Calculated properties

HSE06 gives the Zr_{Hf}–Ti_{Hf} complex in monoclinic hafnium oxide (charge -2, spin 1, about C1 symmetry, nucleus: Ti with 7 O at 2.14 to 2.34 Å, part of the defect and with the most spin) (remark: not checked against measurements) a ⁴⁷Ti quadrupolar coupling constant of -20.7 MHz and an asymmetry parameter η of 0.80.
r2SCAN on HSE06 geometries gives Mn_{Ti} in rutile (titanium dioxide) (charge 0, spin 3/2, about D2h symmetry, nucleus: Ti with 6 O at 1.92 to 2.00 Å, 3.56 Å from the atom with the most spin, mean of 4 alike) (remark: not checked against measurements) a ⁴⁷Ti quadrupolar coupling constant of -20.2 MHz.
HSE06 gives Os_{Ti} in tetragonal strontium titanate (charge +3, spin 1/2, about C1 symmetry, nucleus: Ti with 6 O at 1.86 to 2.11 Å, 4.0 Å from the atom with the most spin, mean of 2 alike) (remark: not checked against measurements; some of the distortion may be the host's own) a ⁴⁷Ti quadrupolar coupling constant of 21.3 MHz and an asymmetry parameter η of 0.28.